First-principles data

1. AgPt$_{17}$S$_{36}$ in P-3m1: HSE06+D3 ΔE$_{f}$ -0.36 eV atom⁻¹
2. skippenite (Bi$_{2}$TeSe$_{2}$) in R-3m: r2SCAN+rVV10 ΔE$_{f}$ -0.35 eV atom⁻¹ [expt.: formation enthalpy -0.265 eV/atom]